compound; space group; functional; result
La2Ba2O2Se2S; C2/m; r²SCAN; "average distance between S and its 5 nearest neighbours 3.053 Å; average distance between Se and its 5 nearest neighbours 3.297 Å"
YAgS2; C2/m; HSE06; average distance between S and its 5 nearest neighbours 2.700 Å
Zr3SeS; Cmcm; r²SCAN+D3(BJ); average distance between S and its 5 nearest neighbours 2.650 Å